Computed values

## tetragonal Fe4RuIrAl6 [I4/mmm, no. 139]
SevenNet-l3i5 (machine-learned potential) results
remark: doubtful: the cell and its end members may not have kept one structure
alloy formation enthalpy from the P4/mmm parent compounds Fe2IrAl3 and Fe2RuAl3: -18.88 meV per atom